Q: What does r2SCAN+rVV10 give for C10H14O4Pd (space group P21/c)?
A: The E_form is -0.33 eV atom⁻¹.

Task: estimate the r2SCAN meta-GGA result for Ag3Bi3ZrS8 (space group R-3m).
Answer: E_form -0.60 eV atom⁻¹

Task: estimate the r2SCAN meta-GGA result for ZnAuNbTi (space group Pmmm).
Answer: E_form -0.25 eV atom⁻¹

Q: What does r2SCAN meta-GGA give for InMgBa3 (space group Cmcm)?
A: The E_form is -0.27 eV atom⁻¹.

Q: What does r2SCAN meta-GGA give for GaSb2O6 (space group P42/mnm)?
A: The E_form is -1.58 eV atom⁻¹.

Q: What does r2SCAN+rVV10 give for ScLiKBr5 (space group C2/c)?
A: The E_form is -1.88 eV atom⁻¹.

Q: What does r2SCAN+rVV10 give for NpLaO2I2 (space group P4mm)?
A: The E_form is -2.88 eV atom⁻¹.

Task: estimate the r2SCAN meta-GGA result for ScZrGa (space group I4mm).
Answer: E_form -0.42 eV atom⁻¹

Task: estimate the r2SCAN meta-GGA result for RuGaF6 (space group R-3).
Answer: E_form -2.35 eV atom⁻¹

Q: What does r2SCAN+rVV10 give for YLaSb (space group I4/mmm)?
A: The E_form is -1.04 eV atom⁻¹.

Q: What does r2SCAN+rVV10 give for C12H28Cd3N30O2 (space group C2)?
A: The E_form is -0.21 eV atom⁻¹.

Q: What does r2SCAN meta-GGA give for Zr3CSe3 (space group P21/m)?
A: The E_form is -1.45 eV atom⁻¹.

Task: estimate the r2SCAN meta-GGA result for RhCoScSi2 (space group I-4m2).
Answer: E_form -0.88 eV atom⁻¹

Q: What does r2SCAN+rVV10 give for RbAc2PaS6 (space group R3)?
A: The E_form is -2.10 eV atom⁻¹.

Task: estimate the r2SCAN meta-GGA result for Pd3MnTi4 (space group P4/mmm).
Answer: E_form -0.46 eV atom⁻¹

Q: What does r2SCAN meta-GGA give for RhCsF4 (space group P-1)?
A: The E_form is -2.28 eV atom⁻¹.

Task: estimate the r2SCAN meta-GGA result for CsCl-type LuPd (space group Pm-3m).
Answer: E_form -0.94 eV atom⁻¹

Task: estimate the r2SCAN+rVV10 result for PuSr2Cl8 (space group C2/m).
Answer: E_form -2.53 eV atom⁻¹

Task: estimate the r2SCAN meta-GGA result for RhK2RbH6 (space group Fm-3m).
Answer: E_form -0.39 eV atom⁻¹

Task: estimate the r2SCAN meta-GGA result for GdKP4O12 (space group P21/c).
Answer: E_form -2.65 eV atom⁻¹

Task: estimate the r2SCAN+rVV10 result for PaFr2Te3 (space group C2/m).
Answer: E_form -1.20 eV atom⁻¹

Task: estimate the r2SCAN meta-GGA result for GaZn6AuBa2 (space group C2/m).
Answer: E_form -0.30 eV atom⁻¹

Task: estimate the r2SCAN meta-GGA result for Zn7Mg12Sr2 (space group P-6).
Answer: E_form -0.11 eV atom⁻¹

Task: estimate the r2SCAN meta-GGA result for Sc8CN3S4 (space group R-3m).
Answer: E_form -1.98 eV atom⁻¹

Task: estimate the r2SCAN+rVV10 result for C9H10ClFO2S (space group P-1).
Answer: E_form -0.30 eV atom⁻¹

Q: What does r2SCAN meta-GGA give for ScHfCo2 (space group Fm-3m)?
A: The E_form is -0.38 eV atom⁻¹.

Q: What does r2SCAN+rVV10 give for RhFr3Cl6 (space group C2/m)?
A: The E_form is -1.75 eV atom⁻¹.

Q: What does r2SCAN meta-GGA give for NiMnAs6 (space group C2/m)?
A: The E_form is -0.19 eV atom⁻¹.

Task: estimate the r2SCAN+rVV10 result for Ag2BaAsTe4 (space group I222).
Answer: E_form -0.48 eV atom⁻¹

Task: estimate the r2SCAN meta-GGA result for Al8Mg3Y (space group P3m1).
Answer: E_form -0.16 eV atom⁻¹

Task: estimate the r2SCAN meta-GGA result for SnSrF6 (space group P312).
Answer: E_form -3.31 eV atom⁻¹

Task: estimate the r2SCAN+rVV10 result for Ra5SrS6 (space group C2/m).
Answer: E_form -2.30 eV atom⁻¹